First-principles data

GGA-PBEsol predicts that AlWTiHf2N5 (Imm2) (-2% uniaxial strain along [010]) has a near-Fermi-level density of states (DOS, window half-width ≈ 0.2 eV) of 0.387 states/eV per atom, a total energy per atom referenced to zero strain of 7.891 meV per atom and a σ (uniaxial, tension positive) of -12.60 GPa.
optB88-vdW gives tetragonal BaRhIrSn2 (I-4m2) ((100) biaxial strain, ε = +1.2%) a near-Fermi-level density of states (DOS, window half-width ≈ 0.2 eV) of 0.425 states/eV per atom.